Simulation summary

TASK on r2SCAN geometries run on β-Ga2O3 (C2/m) with Hf on 1.67% of the Ga sites (6.3×10²⁰ cm⁻³), periodic array of neutral dopants, site beside 6 O, at the undoped r2SCAN lattice, no spin-orbit coupling (remark: not checked against measurements) finished: shift of the valence band edge on doping (aligned at the host's cores) = -0.028 eV, spectral weight kept by the valence band edge = 97 %, share of the valence band edge on Hf = 0.0 %, shift of the conduction band edge on doping (aligned at the host's cores) = 0.000 eV, spectral weight kept by the conduction band edge = 99 %, share of the conduction band edge on Hf = 0.4 %
r2SCAN run on P63mc 4H-SiC with 0.781% substitution of C by Sn (3.8×10²⁰ cm⁻³), r2SCAN cell dimensions of the dopant-free crystal, periodic neutral dopants, h site 4-fold coordinated by Si, local point group 3m, spin-orbit effects excluded (remark: not checked against measurements; another form is close in energy, and other methods may prefer it) finished: shift of the valence band edge on doping (aligned at the host's cores) = -0.068 eV, spectral weight kept by the valence band edge = 90 %, share of the valence band edge on Sn = 0.6 %, shift of the conduction band edge on doping (aligned at the host's cores) = -0.022 eV, spectral weight kept by the conduction band edge = 95 %, share of the conduction band edge on Sn = 1.6 %
LAK on r2SCAN geometries run on Zr-doped SnO2 (P42/mnm, 3.12% of Sn sites substituted, 8.6×10²⁰ cm⁻³), neutral dopants in a periodic supercell, undoped r2SCAN lattice parameters, without SOC (remark: not checked against measurements) finished: shift of the valence band edge on doping (aligned at the host's cores) = -0.002 eV, spectral weight kept by the valence band edge = 100 %, share of the valence band edge on Zr = 0.0 %, shift of the conduction band edge on doping (aligned at the host's cores) = 0.131 eV, spectral weight kept by the conduction band edge = 95 %, share of the conduction band edge on Zr = 0.4 %
TASK on r2SCAN geometries run on ZnO (P63mc) with Mo on 2.08% of the Zn sites (8.8×10²⁰ cm⁻³), periodic array of neutral dopants, at the undoped r2SCAN lattice, no spin-orbit coupling (remark: not checked against measurements) finished: shift of the valence band edge on doping (aligned at the host's cores) = -0.017 eV, spectral weight kept by the valence band edge = 85 %, share of the valence band edge on Mo = 0.2 %, spin splitting of the valence band edge (minority minus majority) = 0.005 eV, shift of the conduction band edge on doping (aligned at the host's cores) = -0.088 eV, spectral weight kept by the conduction band edge = 98 %
LAK on r2SCAN geometries run on 3C-SiC (F-43m) with Ga on 1.56% of the C sites (7.6×10²⁰ cm⁻³), periodic array of neutral dopants, at the undoped r2SCAN lattice, no spin-orbit coupling (remark: not checked against measurements) finished: shift of the valence band edge on doping (aligned at the host's cores) = -0.116 eV, spectral weight kept by the valence band edge = 83 %, share of the valence band edge on Ga = 1.0 %, spin splitting of the valence band edge (minority minus majority) = 0.013 eV, shift of the conduction band edge on doping (aligned at the host's cores) = 0.002 eV, spectral weight kept by the conduction band edge = 98 %
TASK on r2SCAN geometries run on titanium-doped β-Ga2O3 (C2/m) at a doping level of 9.5×10²⁰ cm⁻³ (2.5% of the gallium sites), uncharged dopants in a regular array, each next to 6 oxygen atoms, r2SCAN lattice as before doping, SOC ignored (remark: not checked against measurements) finished: shift of the valence band edge on doping (aligned at the host's cores) = -0.009 eV, spectral weight kept by the valence band edge = 99 %, share of the valence band edge on Ti = 0.1 %, spin splitting of the valence band edge (minority minus majority) = -0.004 eV, shift of the conduction band edge on doping (aligned at the host's cores) = 0.080 eV, spectral weight kept by the conduction band edge = 95 %
TASK on r2SCAN geometries run on Sb-doped 4H-SiC (P6₃mc, 3.0×10²¹ cm⁻³, 6.25% of Si sites substituted), ordered array of neutral impurities on quasi-cubic (k) sites, 4 nearest-neighbor C, pure host's r2SCAN lattice, local symmetry 3m, spin-orbit coupling neglected (remark: not checked against measurements; another form is close in energy, and other methods may prefer it) finished: shift of the valence band edge on doping (aligned at the host's cores) = -0.104 eV, spectral weight kept by the valence band edge = 96 %, share of the valence band edge on Sb = 2.8 %, shift of the conduction band edge on doping (aligned at the host's cores) = -0.269 eV, spectral weight kept by the conduction band edge = 97 %, share of the conduction band edge on Sb = 18 %
HSE06 on r2SCAN geometries run on 3C-SiC:As (F-43m, [As] = 1.5×10²¹ cm⁻³, 3.12% of Si sites), neutral dopants in a periodic supercell, undoped r2SCAN lattice parameters, without SOC (remark: not checked against measurements) finished: shift of the valence band edge on doping (aligned at the host's cores) = -0.055 eV, spectral weight kept by the valence band edge = 100 %, share of the valence band edge on As = 0.6 %, shift of the conduction band edge on doping (aligned at the host's cores) = -0.097 eV, spectral weight kept by the conduction band edge = 100 %, share of the conduction band edge on As = 3.6 %